We ran r2SCAN+U on GaCr(BO3)2 (R-3) and found that its NN B–O separation is 1.38 Å, its NN Ga–O separation is 1.99 Å and its NN Cr–O separation is 2.01 Å.

We ran r2SCAN on andalusite-type Al2GeO5 and found that its NN Ge–O separation is 1.72 Å and its NN Al–O separation is 1.81 Å.

When Na2Sn(OH)6 (R-3) is calculated with r2SCAN+rVV10, the NN O–H separation is 0.97 Å, the NN Sn–O separation is 2.07 Å and the NN Na–O separation is 2.36 Å.

We ran r2SCAN on Ce3MgAlS7 (cerium magnesium aluminum sulfide) (P63) and found that its NN Al–S separation is 2.23 Å, its NN Mg–S separation is 2.56 Å and its NN Ce–S separation is 2.85 Å.

We ran r2SCAN on Y3AsO7 (Cmcm) and found that its NN As–O separation is 1.83 Å and its NN Y–O separation is 2.17 Å.

We ran r2SCAN+rVV10 on Tl3AsS3 (R3m) and found that its NN As–S separation is 2.26 Å and its NN Tl–S separation is 3.04 Å.

We ran r2SCAN on Cu3ScO6 (copper scandium oxide) (Cmmm) and found that its NN Cu–O separation is 1.80 Å and its NN Sc–O separation is 2.11 Å.

We ran r2SCAN+rVV10 on BiSbTe (Pnma) and found that its Sb–Sb nearest-neighbor distance is 2.88 Å, its NN Bi–Sb separation is 3.00 Å and its NN Bi–Te separation is 3.01 Å.

We ran r2SCAN+rVV10 on tellurium(IV) oxide (TeO2) (Pmc21) and found that its NN Te–O separation is 1.85 Å.

When CaMnF5 (calcium manganese fluoride) (C2/c) is calculated with r2SCAN+U, the NN Mn–F separation is 1.82 Å and the NN Ca–F separation is 2.23 Å.

When Ag4TeO5 (I4/m) is calculated with r2SCAN, the NN Te–O separation is 1.93 Å and the NN Ag–O separation is 2.31 Å.

We ran r2SCAN on Cs4K2CuSi2O8 (P42/mnm) and found that its NN Si–O separation is 1.63 Å, its NN Cu–O separation is 1.96 Å, its NN K–O separation is 2.71 Å and its NN Cs–O separation is 2.99 Å.

When CrV3S8 (chromium vanadium sulfide) (P-6m2) is calculated with r2SCAN+rVV10, the NN Cr–S separation is 2.31 Å and the NN V–S separation is 2.34 Å.

When CsLiF2 (cesium lithium fluoride) (C2/c) is calculated with r2SCAN, the NN Li–F separation is 1.83 Å and the NN Cs–F separation is 2.95 Å.

When CdZnTeSe (R3m) is calculated with r2SCAN+rVV10, the NN Zn–Se separation is 2.44 Å, the NN Zn–Te separation is 2.64 Å and the NN Cd–Se separation is 2.65 Å.

When InAsS3 (Pnma) is calculated with r2SCAN+rVV10, the NN As–S separation is 2.28 Å and the NN In–S separation is 2.54 Å.